With r²SCAN with HSE06 band edges, we obtain for orthorhombic magnesium orthosilicate (Mg₂SiO₄) [Cmc2₁] a n type limit below conduction band of 2.30 eV.